Computed values

Crystal & Space group & Case & Method & Remark & Result \\
\hline
Mg₂NbPd₃ & P4/mmm, No. 123 & (110) surface, 10.3 Å thick film & DFT-PBEsol & - & surface energy 1.62 J/m2 \\
BaPd₂Ga & Pmmn, No. 59 & - & r2SCAN+SOC & - & density of states within about 0.4 eV of the Fermi level 0.361 states/eV per atom \\
β-FeB₄O₇ & - & germanium at the boron position (Ge_B) (site 2 of 2), 1 of 16 replaced & r2SCAN+rVV10 & - & net spin moment of the cell 15 μB; largest spin moment on one atom 3.367 μB \\
RbAgHgTe₂ & C2/m, No. 12 & (100) surface, 13.7 Å thick film & DFT-HSE06 & - & electron affinity 3.29 eV \\
ordered HfAl₀.₅Ga₂.₅ & Cmmm, No. 65 & - & DFT-HSE06 & doubtful: it includes the strain energy of another functional's geometry & formation energy -0.42 eV/atom \\
LiTaNb₂O₈ & P1̄, No. 2 & - & DFT-PBEsol & - & formation energy -2.74 eV/atom \\
In₃Ga₃SeTe₅ & Cm, No. 8 & - & PET-OMAD-S+D3(BJ) (machine-learned potential) & without LO-TO splitting & highest zone-center phonon 259 cm-1 \\
Pt₂Al₃ & - & (112̄0) slab, thickness ≈ 8 Å, Ga substituted for the outermost Al & DFT-PBEsol & - & density of states within about 0.2 eV of the Fermi level 0.283 states/eV per atom \\
TiIrCoGe & I4̄m2, No. 119 & - & SevenNet-l3i5 (machine-learned potential) & - & volume 13.6 Å³/atom \\
Mg₄LaY & F4̄3m, No. 216 & silver at the magnesium position (Ag_Mg), 1 of 32 replaced & r2SCAN+SOC & - & density of states within about 0.4 eV of the Fermi level 0.913 states/eV per atom \\
MnRh₄CuGa₂ & P4/mmm, No. 123 & neutral vacant gallium site (Va_Ga) (site 1 of 2), 32 atoms per supercell & PBEsol+DMFT & not the ground state & largest lasting moment of a d shell in the paramagnet 3.795 μB; largest instantaneous moment of a d shell 3.931 μB \\
Y₂IrNi₃Ga₄ & C222, No. 21 & cobalt at the nickel position (Co_Ni) (4-fold site), 1 of 9 replaced & MACE-MPA-0 (machine-learned potential) & - & substitution energy 0.32 eV \\
LaCuO₃ & R3̄c, No. 167 & sulfur at the oxygen position (S_O), 1 of 24 replaced & DFT-r2SCAN & - & substitution energy 3.30 eV \\
Pb₄Cd₂Sn₂AsTe₇ & Cm, No. 8 & middle one of the dopant pairs & MACE-MPA-0 (machine-learned potential) & - & interaction energy of the pair (negative for attraction) 0.010 eV \\
CsRb₂IrO₄ & I4̄m2, No. 119 & neutral oxygen self-interstitial (Oᵢ), 32-atom supercell, referenced to the pure elements & MACE-MPA-0+D3(BJ) (machine-learned potential) & - & formation energy -0.68 eV \\
Nb8In & I4/mmm & - & DFT-PBEsol & - & volume 17.9 Å³/atom \\
Ta₂CrSe₄Te₂ & P3m1, No. 156 & chlorine at the selenium position (Cl_Se) (site 4 of 4), dopant: Cl, 6.25% & DFT-PBEsol & doubtful: the cells may be in different spin or electronic states, so their differences needn't come from the stated change & net spin moment of the cell 0.000 μB \\
CdAl₂SnO₆ & R3, No. 146 & - & DD-r2SCANH & - & calculated widest gap near the Fermi level 5.191 eV; calculated gap between filled and empty levels 5.191 eV \\
TaRu3Ni3Al5 & P4mm & Fe substituting for Ru (next to 8 Al, 1 Ni and 5 Ru), 1 in 12 & DFT-r2SCAN & - & density of states within about 0.4 eV of the Fermi level 0.511 states/eV per atom \\
NbW3S2Se6 & Imm2 & - & r2SCAN+D3(BJ) & - & density of states within about 0.4 eV of the Fermi level 0.324 states/eV per atom \\
SrBeSbH & P3m1, No. 156 & (112̄0) surface, 8.4 Å thick film & DFT-HSE06 & - & ionization potential 4.67 eV \\
LaIr₂GaGe & P4/nmm, No. 129 & (100) surface, 12.6 Å thick film & r2SCAN+D3(BJ) & doubtful: it includes the strain energy of another functional's geometry & surface energy 1.72 J/m2 \\
Yb₂RuH₆ & Fm3̄m, No. 225 & neutral helium interstitial defect (Heᵢ), 36 atoms per supercell & DD-PBE0 & 4f levels left out & calculated widest gap near the Fermi level 4.294 eV; calculated gap between filled and empty levels 4.294 eV \\
YTi₂Al₄ & I4/mmm, No. 139 & neutral nitrogen interstitial defect (Nᵢ), 28 atoms per supercell & DFT-PBEsol & - & density of states within about 0.4 eV of the Fermi level 0.789 states/eV per atom \\
AuAg₄In & Cmmm, No. 65 & (010) surface, 12.5 Å thick film & DFT (LDA) & doubtful: it includes the strain energy of another functional's geometry & surface energy 1.50 J/m2 \\
PdO₂F₂ & P1̄, No. 2 & neutral vacant fluorine site (Va_F) (site 2 of 2), 30-atom supercell, referenced to the pure elements & SevenNet-l3i5 (machine-learned potential) & doubtful: it includes the strain energy of another functional's geometry & formation energy 2.22 eV \\
GaAl₅As₅Sb & P3m1, No. 156 & neutral vacant arsenic site (Va_As) (site 2 of 5), 48 atoms per supercell & DFT-PBEsol & - & calculated gap between filled and empty levels 0.000 eV \\
Sc₂FeCo₃ & R3̄m, No. 166 & - & DFT-r2SCAN & - & density of states within about 0.4 eV of the Fermi level 0.694 states/eV per atom; spin polarisation near the Fermi level -43.79 %; largest spin moment on one atom 2.614 μB \\
Ti₄In & Immm, No. 71 & - & DFT-PBEsol & without LO-TO splitting & highest zone-center phonon 263 cm-1 \\
SrBi2ZrO6 & R3 & Ge substituting for Bi (site 2 of 2), 1 in 8 & r2SCAN+D3(BJ)-ATM & - & calculated gap between filled and empty levels 1.308 eV \\
Pt₆PdNi & P4/mmm, No. 123 & neutral vacant platinum site (Va_Pt) (next to 4 Ni and 8 Pt), 32-atom supercell, referenced to the pure elements & MACE-MPA-0 (machine-learned potential) & - & formation energy 1.23 eV \\
Cd2HgO3 & R-3m & (10-10) surface, 4.9 Å film & SevenNet-l3i5 (machine-learned potential) & - & surface energy 0.83 J/m2 \\